When wurtsalt ZrZnN₂ is calculated with r2SCAN+D4, the magnetic moment per atom is 0.0 μB per atom.

When TlPd2S3 (P-3m1) is calculated with r2SCAN+rVV10, the magnetic moment per atom is 0.0 μB per atom.